Simulation summary

PBEsol at r2SCAN's lattice predicts that a B dopant on a Ga site next to a Cu dopant on a Ga site (BGa–CuGa) in cubic GaAs (charge -2, Cs symmetry) has an average distance between the defect B and its 4 neighbouring As atoms in a supercell of 64 lattice sites sampled at a single k-point of 2.167 angstrom.